compound, case, method, remark, nuclear quadrupole coupling constant C_Q of ¹⁷O [MHz], asymmetry parameter of the nuclear quadrupole interaction
"InGaZnO4 (amorphous, quench rate = 270 K/ps)", "O atom (bonded to 2 In and 1 Ga; 3.02 Å from the defect) at interstitial H (charge +1; as a hydroxyl; nearest metals Ga at 2.6 Å, Zn at 2.7 Å, In at 2.7 Å, In at 3.0 Å and In at 3.0 Å)", r²SCAN, such values missed their lab check; a learned potential made the glass; includes a lasting rearrangement of the glass, 6.04, 0.23